Calculated properties

We ran vdW-DF-C09 on the (0001) face of Zr₃C₂ in No. 167 (8.0 Å film) and found that its work function Φ is 3.67 eV. When the (100) face of TiSiGe in No. 12 (6.9 Å film) is calculated with DFT-PBEsol, the mean NN distance is 2.552 angstrom, the height difference between the highest and lowest nuclei in the film is 5.198 angstrom and the shortest interatomic distance is 2.468 angstrom. We ran DFT (LDA) on Ta(Zr) in ZrTiSi₂ in No. 11 (12.5% Ta) and found that its lattice constant a is 5.092 angstrom, its cell length b is 3.667 angstrom, its c-axis length is 6.660 angstrom, its ⟨d_NN⟩ (dopant site, 7-fold coordination) is 2.656 angstrom and its change in average atomic volume is -1.071 %. We ran PBE+D3 on the (112̄0) face of CdZnS₂ in No. 156 (7.9 Å film) (remark: doubtful: it includes the strain energy of another functional's geometry) and found that its surface energy is 0.61 J m-2.